Computed values

1. InAl4PAs4 (Cm), (010) surface, 6.1 Å film: LDA VBM depth below vacuum 5.43 eV
2. monoclinic Ta<sub>2</sub>W<sub>3</sub>Mo<sub>2</sub> (C2/m), neutral vacant W site (8-fold site), 28-atom cell: HSE DOS within ~0.4 eV of E<sub>F</sub> 0.476 states/eV per atom
3. Cd4HgSSe4 (Imm2): PET-OMat-S (machine-learned potential) E<sub>form</sub> -0.53 eV per atom
4. PbCdSnTe3 (P1), neutral Pb-on-Te antisite (next to 3 Cd, 2 Pb and 1 Sn), 36-atom cell: GGA-PBEsol average outward displacement of the defect's nearest neighbors 0.003 angstrom, largest host-atom relaxation distance 0.237 angstrom
5. monoclinic Pb<sub>3</sub>SnSe<sub>2</sub>Te<sub>2</sub> (Cm): GGA-PBEsol (remark: without LO-TO splitting) highest phonon wavenumber at q = 0 (without LO–TO splitting) 126 cm-1
6. Sr3BeN2O (P4/mmm), Ga substituting for Be, 1 in 4: GGA-PBEsol (remark: doubtful) M<sub>tot</sub> per cell 0.332 μ_B, largest single-site spin moment (m<sub>max</sub>) 0.032 μ_B
7. HfMoGe (Pnma): GGA-PBEsol DOS within ~0.4 eV of E<sub>F</sub> 0.465 states/eV per atom
8. trigonal ordered In<sub>0.25</sub>Al<sub>0.75</sub>As (P3m1), neutral vacant Al site (site 3 of 3), 32-atom cell: HSE (remark: doubtful) M<sub>tot</sub> per cell 0.500 μ_B, largest single-site spin moment (m<sub>max</sub>) 0.063 μ_B
9. hexagonal HfMn<sub>2</sub> (P6<sub>3</sub>/mmc): HSE DOS within ~0.4 eV of E<sub>F</sub> 0.538 states/eV per atom, spin polarization near the Fermi level -9.23 %, largest single-site spin moment (m<sub>max</sub>) 3.005 μ_B
10. rhombohedral Mg<sub>4</sub>Pd<sub>3</sub>Au (R-3m): r²SCAN cell parameter a 4.501 angstrom, c-axis length 22.07 angstrom, D<sub>calc</sub> 7.890 g/cm3, mean NN distance 2.726 angstrom, minimum interatomic distance 2.718 angstrom
11. rhombohedral SrIn<sub>2</sub>P<sub>2</sub> (11-20) surface (R-3m), 4.1 Å film: HSE conduction band minimum below the vacuum level 2.41 eV
12. trigonal Zr<sub>2</sub>Ni<sub>4</sub>GaSb (P-3m1), neutral vacant Ga site, 32-atom cell: r²SCAN DOS within ~0.4 eV of E<sub>F</sub> 0.577 states/eV per atom
13. MgZn5S5Se (Cm), neutral Zn vacancy (site 1 of 5), 36-atom cell: r²SCAN average outward displacement of the defect's nearest neighbors -0.049 angstrom, largest host-atom relaxation distance 0.121 angstrom
14. trigonal BeCdZnTe<sub>3</sub> (11-20) surface (P3m1), 4.3 Å film: WC (remark: doubtful: it includes the strain energy of another functional's geometry) surface energy σ 0.23 J m-2
15. L21 Co<sub>2</sub>FeAl, Cu substitutional on Fe, 12.5% Cu: r²SCAN DOS within ~0.4 eV of E<sub>F</sub> 0.396 states/eV per atom, spin polarization near the Fermi level -11.43 %, M<sub>tot</sub> per cell 38.94 μ_B, largest single-site spin moment (m<sub>max</sub>) 2.981 μ_B
16. KPbP (P63mc): GGA-PBEsol V/N 30.6 Å^3/atom